Compound & Symmetry & Case & Method & Remark & Result \\
\hline
Al$_3$Ru$_2$ & I4/mmm, tetragonal & off-stoichiometric, +0.2 at.% Al & PBEsol + dilute-defect thermodynamics & the same calculation in r2SCAN missed its lab check on diffusion in compounds; uses lower magnetic states in which it wasn't relaxed & effective activation energy at 300 °C of diffusion by the Al vacancy, formation plus migration (in the basal plane) 3.79 eV; effective activation energy at 300 °C of diffusion by the Ru vacancy, formation plus migration (in the basal plane) 3.40 eV; effective activation energy at 300 °C of diffusion by the Al antisite-vacancy pair, formation plus migration (in the basal plane) 3.03 eV; effective activation energy at 300 °C of diffusion by the Ru antisite-vacancy pair, formation plus migration (in the basal plane) 7.07 eV; effective activation energy at 300 °C of diffusion by the divacancy, formation plus migration (in the basal plane) 4.83 eV; effective activation energy at 300 °C of diffusion by the Al interstitial, formation plus migration (in the basal plane) 4.41 eV \\
rhodium aluminide & Pm$\bar{3}$m, cubic & off-stoichiometric, +0.2 at.% Al & PBEsol + dilute-defect thermodynamics & the same calculation in r2SCAN missed its lab check on diffusion in compounds & effective activation energy at 300 °C of diffusion by the Al vacancy, formation plus migration 4.00 eV; effective activation energy at 300 °C of diffusion by the Rh vacancy, formation plus migration 3.52 eV; effective activation energy at 300 °C of diffusion by the Al antisite-vacancy pair, formation plus migration 4.62 eV; effective activation energy at 300 °C of diffusion by the Rh antisite-vacancy pair, formation plus migration 8.22 eV; effective activation energy at 300 °C of diffusion by the divacancy, formation plus migration 4.00 eV; effective activation energy at 300 °C of diffusion by the Rh interstitial, formation plus migration 8.52 eV \\
copper dialuminide & I4/mcm, tetragonal & off-stoichiometric, +0.2 at.% Al & r²SCAN + dilute-defect thermodynamics & this method missed its lab check on diffusion in compounds & effective activation energy at 300 °C of diffusion by the Al vacancy, formation plus migration (in the basal plane) 2.02 eV; effective activation energy at 300 °C of diffusion by the Cu vacancy, formation plus migration (in the basal plane) 1.78 eV; effective activation energy at 300 °C of diffusion by the Al antisite-vacancy pair, formation plus migration (in the basal plane) 1.87 eV; effective activation energy at 300 °C of diffusion by the Al interstitial, formation plus migration (in the basal plane) 2.17 eV; effective activation energy at 300 °C of diffusion by the Cu interstitial, formation plus migration (in the basal plane) 3.03 eV \\
Al$_3$Ni$_5$ & Cmmm, orthorhombic & 0.2 atomic percent excess nickel, in the setting with a shorter than b & PBEsol + dilute-defect thermodynamics & the same calculation in r2SCAN missed its lab check on diffusion in compounds; a lower path may exist & effective activation energy at 300 °C of diffusion by the Al vacancy, formation plus migration (along a) 3.66 eV; effective activation energy at 300 °C of diffusion by the Al antisite-vacancy pair, formation plus migration (along a) 4.25 eV; effective activation energy at 300 °C of diffusion by the divacancy, formation plus migration (along a) 3.99 eV; effective activation energy at 300 °C of diffusion by the Al interstitial, formation plus migration (along a) 5.13 eV \\
Al3Nb & I4/mmm & 0.2 at.% excess Nb, D022 structure & r²SCAN + dilute-defect thermodynamics & this method missed its lab check on diffusion in compounds & effective activation energy at 300 °C of diffusion by the Al vacancy, formation plus migration (along c) 2.94 eV; effective activation energy at 300 °C of diffusion by the Al antisite-vacancy pair, formation plus migration (along c) 13.74 eV; effective activation energy at 300 °C of diffusion by the Al interstitial, formation plus migration (along c) 5.93 eV \\
AlRe$_2$ & I4/mmm, tetragonal & off-stoichiometric, +0.2 at.% Al & RPBE + dilute-defect thermodynamics & the same calculation in r2SCAN missed its lab check on diffusion in compounds & effective activation energy at 300 °C of diffusion by the Al vacancy, formation plus migration (in the basal plane) 6.47 eV; effective activation energy at 300 °C of diffusion by the Al antisite-vacancy pair, formation plus migration (in the basal plane) 3.27 eV; effective activation energy at 300 °C of diffusion by the Re antisite-vacancy pair, formation plus migration (in the basal plane) 9.07 eV \\
Al$_5$W & P6$_3$22, hexagonal & off-stoichiometric, +0.2 at.% W & PBEsol + dilute-defect thermodynamics & the same calculation in r2SCAN missed its lab check on diffusion in compounds & effective activation energy at 300 °C of diffusion by the Al vacancy, formation plus migration (along c) 1.93 eV; effective activation energy at 300 °C of diffusion by the Al antisite-vacancy pair, formation plus migration (along c) 10.52 eV; effective activation energy at 300 °C of diffusion by the Al interstitial, formation plus migration (along c) 4.86 eV \\
zirconium trialuminide & I4/mmm, tetragonal & D0_23 structure, 0.2 at.% excess Zr & PBEsol + dilute-defect thermodynamics & the same calculation in r2SCAN missed its lab check on diffusion in compounds & effective activation energy at 300 °C of diffusion by the Al vacancy, formation plus migration (in the basal plane) 2.17 eV; effective activation energy at 300 °C of diffusion by the Zr vacancy, formation plus migration (in the basal plane) 6.22 eV; effective activation energy at 300 °C of diffusion by the Zr antisite-vacancy pair, formation plus migration (in the basal plane) 2.31 eV; effective activation energy at 300 °C of diffusion by the Al interstitial, formation plus migration (in the basal plane) 3.47 eV; effective activation energy at 300 °C of diffusion by the Zr interstitial, formation plus migration (in the basal plane) 4.24 eV \\
ScAl & Pm-3m & 0.2 at.% excess Al & r²SCAN + dilute-defect thermodynamics & this method missed its lab check on diffusion in compounds & effective activation energy at 300 °C of diffusion by the Al vacancy, formation plus migration 3.53 eV; effective activation energy at 300 °C of diffusion by the Sc vacancy, formation plus migration 1.73 eV; effective activation energy at 300 °C of diffusion by the Al antisite-vacancy pair, formation plus migration 1.54 eV; effective activation energy at 300 °C of diffusion by the Sc antisite-vacancy pair, formation plus migration 5.25 eV; effective activation energy at 300 °C of diffusion by the divacancy, formation plus migration 3.00 eV; effective activation energy at 300 °C of diffusion by the Al interstitial, formation plus migration 3.72 eV \\
HfAl & Cmcm & 0.2 at.% excess Al & PBEsol + dilute-defect thermodynamics & the same calculation in r2SCAN missed its lab check on diffusion in compounds & effective activation energy at 300 °C of diffusion by the Al vacancy, formation plus migration (along c) 3.69 eV; effective activation energy at 300 °C of diffusion by the Hf vacancy, formation plus migration (along c) 4.02 eV; effective activation energy at 300 °C of diffusion by the Hf antisite-vacancy pair, formation plus migration (along c) 5.77 eV; effective activation energy at 300 °C of diffusion by the Al interstitial, formation plus migration (along c) 3.92 eV; effective activation energy at 300 °C of diffusion by the Hf interstitial, formation plus migration (along c) 5.57 eV \\
Al2Y & Fd-3m & 0.2 at.% excess Al & r²SCAN + dilute-defect thermodynamics & this method missed its lab check on diffusion in compounds & effective activation energy at 300 °C of diffusion by the Al vacancy, formation plus migration 3.28 eV; effective activation energy at 300 °C of diffusion by the Y vacancy, formation plus migration 1.15 eV; effective activation energy at 300 °C of diffusion by the Al antisite-vacancy pair, formation plus migration 2.13 eV; effective activation energy at 300 °C of diffusion by the Y antisite-vacancy pair, formation plus migration 7.22 eV; effective activation energy at 300 °C of diffusion by the divacancy, formation plus migration 3.48 eV; effective activation energy at 300 °C of diffusion by the Al interstitial, formation plus migration 3.54 eV \\
Al$_4$Ca & I4/mmm, tetragonal & off-stoichiometric, +0.2 at.% Al & RPBE + dilute-defect thermodynamics & the same calculation in r2SCAN missed its lab check on diffusion in compounds & effective activation energy at 300 °C of diffusion by the Al vacancy, formation plus migration (in the basal plane) 0.82 eV; effective activation energy at 300 °C of diffusion by the Ca antisite-vacancy pair, formation plus migration (in the basal plane) 4.08 eV; effective activation energy at 300 °C of diffusion by the Al interstitial, formation plus migration (in the basal plane) 1.99 eV \\